Calculated properties

Calculations on the reaction O-H* + Ru(dmpd)2 → O-Ru(dmpd)* + Hdmpd (Ru(dmpd)2 = bis(2,4-dimethylpentadienyl)ruthenium) at a full inhibitor layer of (dimethylamino)trimethylsilane (bound by SiMe3(NMe2) + H* → SiC3H9* + C2H7N; 2.8 per nm²) on a-SiO2 (4.1 OH/nm²) (1.45 nm² cell) with r²SCAN+rVV10 (remark: not checked against measurements; from a constrained structure, not a true saddle; one patch of a glass that a learned potential made; the slab has a lower form) yield a transition-state energy referenced to the reactants at infinite separation of 2.60 eV, a surface reaction barrier starting from the adsorbed state of 3.19 eV and a shift of the transition-state energy by the inhibitor, inhibited less uninhibited surface, each at its best site of 2.49 eV.